When the reaction TiCl4 → TiCl3* + Cl* on Co(0001) (clean surface) (0.84 nm² cell) is calculated with r²SCAN+rVV10, the Bader charge of the reacting Co atom at the transition state is -0.01 e, the Bader charge of the reacting Ti atom at the transition state is 1.60 e and the Bader charge of the reacting Cl atom at the transition state is -0.61 e. We ran r²SCAN+rVV10 on the reaction [C2H3O2]* + HfCl4 → Cl* + [C2H3O2]HfCl3* at a full inhibitor layer of acetic acid (bound by AcOH + OH* → C2H3O2* + H2O; 5.7 per nm²) on wurtzite-type CoO(0001) surface with a bridging OH coverage of 5.7 nm⁻² (model of the native oxide of Co) (1.40 nm² cell) (remark: an unconfirmed saddle) and found that its Bader charge of the reacting Co atom at the transition state is 1.31 e, its Bader charge of the reacting O atom at the transition state is -1.29 e, its Bader charge of the reacting Hf atom at the transition state is 2.52 e and its Bader charge of the reacting Cl atom at the transition state is -0.64 e. We ran r²SCAN+rVV10 on the reaction O-Co(C5H5)* + H2O + H2O → O-Co(OH)* + CpH + H2O (co-reactant's ligand exchange; following O-H* + CoCp2 → O-Co(C5H5)* + CpH; the grafted Co is bonded to one O and one OH of the surface) on OH-terminated α-cristobalite SiO2(101), 4.9 single SiOH/nm² (1.63 nm² cell) (remark: the reference surface isn't in its lowest form; the reference surface relaxed to a lower form) and found that its Bader charge of the reacting Co atom at the transition state is 1.09 e. When the ligand transfer Cl* + Zn(C2H5)2 → C2H5* + ZnCl(C2H5), which hands C2H5 to a top Co atom (originally bonded to 5 Cl) on CoCl2(10-14) (1.49 nm² cell) is calculated with r²SCAN+rVV10, the Bader charge of the reacting Co atom at the transition state is 1.14 e, the Bader charge of the reacting Cl atom at the transition state is -0.64 e, the Bader charge of the reacting Zn atom at the transition state is 0.86 e and the Bader charge of the reacting C atom at the transition state is -0.40 e.